First-principles data

| formula | space group | system | functional | result |
|---|---|---|---|---|
| Zr<sub>3</sub>Ir<sub>2</sub>AgAl<sub>3</sub> | P-62m | - | r²SCAN | ΔE<sub>f</sub> -0.76 eV/atom |
| Tl<sub>4</sub>AsBi<sub>3</sub> | P-43m | - | SevenNet-0 (machine-learned potential) | lowest optical-branch frequency at the BZ center (negative for an imaginary mode) 27.66 cm^-1 |
| LuH<sub>2</sub>Se<sub>2</sub>Cl | P2<sub>1</sub>/m | - | r²SCAN | lowest optical-branch frequency at the BZ center (negative for an imaginary mode) 52.96 cm^-1 |
| Na2SbO3F | I4mm | - | r²SCAN | average electron effective mass 0.41 m0 |
| NaIn<sub>3</sub>P<sub>2</sub>S<sub>2</sub> | P-4m2 | - | GGA-PBEsol | C<sub>13</sub> 36.15 GPa; C<sub>33</sub> 64.94 GPa; C<sub>44</sub> 12.68 GPa; ν<sub>VRH</sub> 0.349; polycrystalline longitudinal sound velocity 4.180 km/s; S-wave velocity of the polycrystalline material 2.015 km/s |
| In<sub>2</sub>Sc<sub>5</sub>TiAg<sub>4</sub> | I4/mmm | - | r²SCAN | mean density of states in a window of roughly ±0.4 eV centred on E<sub>F</sub> 0.719 states/eV per atom; spin polarization near E<sub>F</sub> 11.73 %; maximum zone-centre phonon frequency ω<sub>max</sub> of the modelled cell 231.9 cm^-1; max. atomic spin moment m<sub>s</sub> 1.500 Bohr magnetons |
| ordered Ga<sub>0.25</sub>Al<sub>0.75</sub>Sb | P-43m | - | SCAN+rVV10 | theoretical bandgap energy 0.57 eV |
| WIn<sub>2</sub>BiO<sub>8</sub> | Cmmm | - | MS1 | ΔE<sub>f</sub> -1.61 eV/atom |
| Ti<sub>4</sub>InC<sub>2</sub>S | P-6m2 | - | HSE | theoretical bandgap energy 0.00 eV |
| magnesium silicon phosphide (MgSiP<sub>2</sub>) | Cm | - | BEEF-vdW | ΔE<sub>f</sub> -0.39 eV/atom |
| Sr<sub>2</sub>AlAsO<sub>6</sub> | Fm-3m | +2% strain along the [111] axis, no transverse cell relaxation | GGA-PBEsol | lowest optical-branch frequency at the BZ center (negative for an imaginary mode) 71.97 cm^-1 |
| wolframite-type magnesium tungstate | - | biaxial ε<sub>∥</sub> = -1%, (001) plane | GGA-PBEsol | lowest optical-branch frequency at the BZ center (negative for an imaginary mode) 98.65 cm^-1 |